Simulation summary

rev-vdW-DF2//r2SCAN+rVV10 run on α-cristobalite SiO2(101) with a single-silanol density of 4.9 nm⁻², reaction O-H* + Si2Cl6 → O-SiCl3* + SiHCl3 (first ligand exchange; SiCl3 = trichlorosilyl), 1.63 nm² surface cell (remark: r2SCAN+rVV10 missed its lab check on barriers; a higher saddle may lie on the way) finished: reaction barrier with respect to the adsorbed initial state = 1.47 eV, energy of the activated complex with the isolated reactants taken as zero = 0.93 eV, ΔE‡_rev (adsorbed products → TS) = 2.39 eV, overall barrier Eb (biggest climb from any state to a downstream state, up to and including desorption) = 1.47 eV
ωB97M-V//r2SCAN+rVV10 run on amorphous HfO2 with 6.7 OH per nm², reaction O-H* + Ru(dmpd)2 → O-Ru(dmpd)* + Hdmpd (Ru(dmpd)2 = bis(2,4-dimethylpentadienyl)ruthenium), 1.19 nm² cell (remark: r2SCAN+rVV10 missed its lab check on barriers; an approximate top, which may be no true saddle; one patch of a glass that a learned potential made; the saddle may be that of another motion) finished: reaction barrier from the adsorbed state = 1.64 eV, transition-state level, with the zero of energy at the separated reactants = 0.00 eV
RPBE//r2SCAN+rVV10 run on clean Si(001)-2x1, reaction SiH4(g) → SiH3* + H* (dissociative adsorption) at the two atoms of one dimer (bare Si and bare Si), surface cell area 2.36 nm² (remark: r2SCAN+rVV10 missed its lab check on barriers) finished: energy barrier measured from the adsorbed state = 0.28 eV, ΔE‡ measured from the infinitely separated reactants = 0.29 eV, ΔE‡_rev = 1.94 eV
optB88-vdW//r2SCAN+rVV10 run on amorphous TiO2 with 4.1 OH per nm², reaction O-H* + Mo(cht)(CO)3 → O-Mo(CO)3(cht·H)* (Mo(cht)(CO)3 = tricarbonyl(cycloheptatriene)molybdenum), 1.46 nm² cell (remark: r2SCAN+rVV10 missed its lab check on barriers; one patch of a glass that a learned potential made) finished: reaction barrier from the adsorbed state = 0.76 eV, transition-state level, with the zero of energy at the separated reactants = -0.43 eV
HSE06-D3(BJ)//r2SCAN+rVV10 run on H-saturated 4H-SiC(0001) with single-bilayer steps, reaction NH2(g) + H* → NH3(g) (abstraction by a radical) at a surface C atom at a step's edge, surface cell area 2.62 nm² (remark: r2SCAN+rVV10 missed its lab check on barriers) finished: energy barrier measured from the adsorbed state = 0.32 eV, ΔE‡ measured from the infinitely separated reactants = 0.10 eV, ΔE‡_rev (adsorbed products) = 0.73 eV, max(Ej − Ei) over all states i and later states j of the reaction path, including the desorbed state = 0.32 eV
ωB97M-V//r2SCAN+rVV10 run on OH-terminated a-MoO3 (4.1 OH/nm²) as a model for molybdenum native oxide, reaction O-H* + MoO2(acac)2 → O-MoO(OH)(acac)2* (MoO2(acac)2 = bis(acetylacetonato)dioxomolybdenum), 1.46 nm² surface unit cell (remark: r2SCAN+rVV10 missed its lab check on barriers; from a constrained structure, not a true saddle; one patch of a glass that a learned potential made) finished: reaction barrier from the adsorbed state = 1.13 eV, transition-state level, with the zero of energy at the separated reactants = -0.47 eV
optB88-vdW//r2SCAN+rVV10 run on bare W(110), reaction [C5H4N]* + Mo(PhEt)2 → [C5H4N]Mo(PhEt)* + PhEt (Mo(PhEt)2 = bis(ethylbenzene)molybdenum) at a full inhibitor layer of pyridine (bound by pyridine → C5H4N* + ½ H2; 4.7 per nm²), less one molecule per cell,, 1.48 nm² cell (remark: not checked against measurements; from a constrained structure, not a true saddle; the top may be a constrained point on the way into the layer) finished: reaction barrier from the adsorbed state = 3.02 eV
PBE0-D3(BJ) on r2SCAN+rVV10 geometries run on hydrogenated a-SiCN containing 39 atom % H (Si36N22C28H54 supercell), reaction Si-CH3 + HBr → Si-Br + CH4 of one molecule with one Si-CH3 bond, bond with min. ETS among those tested (remark: barely checked against measurements; the glass is a bond-switching model; probably about 0.2 eV too low, to judge by coupled cluster on molecules; a higher saddle may lie on the way) finished: activation energy relative to the molecule's lowest-energy state next to the bond = 0.77 eV
RPBE//r2SCAN+rVV10 run on bare (001) face of TiSi2 in the C54 structure (Strukturbericht notation), reaction Ru(chd)(CO)3 → Ru(chd)(CO)2* + CO* (with further changes of bonds; Ru(chd)(CO)3 = tricarbonyl(1,3-cyclohexadiene)ruthenium), 1.57 nm² surface unit cell (remark: r2SCAN+rVV10 missed its lab check on barriers; includes a rearrangement of the surface; other bonds change too; the adsorbed molecule has a nearly broken bond; the slab has a lower form) finished: reaction barrier from the adsorbed state = 0.92 eV
r2SCAN+rVV10 run on amorphous Ta2O5 with 4.7×10¹⁴ OH/cm², reaction C3H9OSi* + H* → C3H10OSi at a full inhibitor layer of (dimethylamino)trimethylsilane (bound by SiMe3(NMe2) + H* → SiC3H9* + C2H7N; 3.9 per nm²), 1.27 nm² surface unit cell (remark: this method missed its lab check on layers' densities and losses; one patch of a glass that a learned potential made; the slab has a lower form) finished: activation energy Ea = 1.22 eV, reaction energy before product desorption = 0.63 eV, reaction energy to the separated products = 1.61 eV, by-product desorption energy = 0.98 eV
HSE06-D3(BJ)//r2SCAN+rVV10 run on amorphous Si2N2O with 1.7 NH2, 3.4 OH and 3.4 NH per nm², reaction O-H* + PH3 → O-PH2* + H2, 1.18 nm² cell (remark: r2SCAN+rVV10 missed its lab check on barriers; its edge-sharing tetrahedra may be unusually reactive; one patch of a glass that a learned potential made; the slab has a lower form) finished: reaction barrier from the adsorbed state = 2.73 eV, transition-state level, with the zero of energy at the separated reactants = 2.32 eV
RPBE//r2SCAN+rVV10 run on pristine TiN(100), reaction Ru(EtCp)(dmpd) → Ru(EtCp)* + dmpd* (Ru(EtCp)(dmpd) = (2,4-dimethylpentadienyl)(ethylcyclopentadienyl)ruthenium), 1.16 nm² surface unit cell (remark: r2SCAN+rVV10 missed its lab check on barriers; a higher saddle may lie on the way; crowded by its periodic images; its electronic state is in doubt) finished: reaction barrier from the adsorbed state = 2.32 eV
HSE06-D3(BJ)//r2SCAN+rVV10 run on β-Si3N4(0001) with NH2 at 6.0 × 10¹⁴ cm⁻² and NH at 6.0 × 10¹⁴ cm⁻², reaction N-H* + SiH3(NMe2) → N-SiH3* + HNMe2 (first ligand exchange), 1.50 nm² surface cell (remark: r2SCAN+rVV10 missed its lab check on barriers) finished: reaction barrier with respect to the adsorbed initial state = 1.10 eV, energy of the activated complex with the isolated reactants taken as zero = 0.67 eV, ΔE‡_rev (adsorbed products → TS) = 1.36 eV, overall barrier Eb (biggest climb from any state to a downstream state, up to and including desorption) = 1.10 eV
HSE06-D3(BJ)//r2SCAN+rVV10 run on Si0.5Ge0.5(100)-(2×1), with one H on each dimer atom, etch step (*Ge)SiF3 + HF(g) → *GeH + SiF4(g) (HF breaking the last Si-Ge back bond; once the site has reacted with 2 HF), Si site, starting bonds (Å): F 1.58, F 1.59, F 1.59, Ge 2.37, cell 1.22 nm² (remark: r2SCAN+rVV10 missed its lab check on barriers; one random arrangement of the alloy) finished: energy barrier from the adsorbed state = 1.60 eV, relative energy of the transition state, with the separated reactants as zero = 1.37 eV, barrier for the reverse step, starting from the adsorbed products = 2.80 eV
ωB97M-V//r2SCAN+rVV10 run on amorphous Al2O3 with 7.2×10¹⁴ OH/cm², reaction HBpin → B(pin)* + H* (HBpin = pinacolborane), 1.11 nm² surface unit cell (remark: r2SCAN+rVV10 missed its lab check on barriers; includes a surface proton's move; one patch of a glass that a learned potential made; the slab has a lower form) finished: reaction barrier from the adsorbed state = 0.84 eV
RPBE//r2SCAN+rVV10 run on otherwise hydrogen-covered Si0.75Ge0.25(001)-(2×1) surface, epitaxially strained to the Si lattice parameter (−1.0%), reaction Ge2H6(g) → GeH3* + GeH3* (dissociative adsorption; GeH3 goes to the Ge atom and GeH3 to the Si atom) at the two atoms of one dimer (bare Si and bare Ge), surface cell area 2.36 nm² (remark: r2SCAN+rVV10 missed its lab check on barriers; one random arrangement of the alloy) finished: energy barrier measured from the adsorbed state = 0.62 eV, ΔE‡ measured from the infinitely separated reactants = 0.82 eV, energetic span δE, max(Ej − Ei) with state j after state i = 0.82 eV